DFT results

1. YGeTaO6 (P-31m, no. 162): SevenNet-l3i5 (machine-learned potential) transverse sound velocity v_t of the polycrystalline aggregate 3.106 km s⁻¹, Debye temperature from elastic constants 443.5 K
2. CaCrCoC2 (I-4m2, no. 119): PBEsol transverse sound velocity v_t of the polycrystalline aggregate 3.628 km s⁻¹, Debye temperature from elastic constants 525.3 K
3. Zr2SeS (Aem2, no. 39): PET-OMat-S (machine-learned potential) transverse sound velocity v_t of the polycrystalline aggregate 2.189 km s⁻¹, Debye temperature from elastic constants 271.5 K
4. GaBN2 (P-4m2): PBEsol transverse sound velocity v_t of the polycrystalline aggregate 5.752 km s⁻¹, Debye temperature from elastic constants 933.8 K
5. Cu2Mo2O7 (P-1, no. 2): PBEsol transverse sound velocity v_t of the polycrystalline aggregate 1.864 km s⁻¹, Debye temperature from elastic constants 272.1 K
6. IrCo5 (P-62m, no. 189): PBEsol transverse sound velocity v_t of the polycrystalline aggregate 3.260 km s⁻¹, Debye temperature from elastic constants 484.9 K
7. La2FeIr4Sn3 (P-4m2, no. 115), at the lattice parameters of La2FeIr4Ge3: PBEsol transverse sound velocity v_t of the polycrystalline aggregate 1.838 km s⁻¹, Debye temperature from elastic constants 236.7 K
8. MnNi12Ag3 (P4/mmm, no. 123): PBEsol transverse sound velocity v_t of the polycrystalline aggregate 2.933 km s⁻¹, Debye temperature from elastic constants 431.1 K
9. Ni3Au (P6_3/mmc, no. 194): r2SCAN transverse sound velocity v_t of the polycrystalline aggregate 2.018 km s⁻¹, Debye temperature from elastic constants 293.1 K
10. MgTi3Cu4 (R-3m): r2SCAN transverse sound velocity v_t of the polycrystalline aggregate 2.739 km s⁻¹, Debye temperature from elastic constants 375.9 K